r2SCAN+rVV10 run on bare noncrystalline HfO2, reaction Hf(NMe2)4 → Hf(NMe2)3* + NMe2* (Hf(NMe2)4 = tetrakis(dimethylamido)hafnium) at a full inhibitor layer of butanethiol (bound by BuSH → C4H9S* + H*; 0.8 per nm²), 1.19 nm² cell (remark: an unconfirmed saddle; one patch of a glass that a learned potential made) finished: shorter reacting Hf–O bond distance at the saddle point = 2.09 Å, longer of the two Hf-O distances involved in the reaction at the transition state = 2.13 Å, shorter reacting N–Hf bond distance at the saddle point = 2.15 Å, longer of the two N-Hf distances involved in the reaction at the transition state = 4.17 Å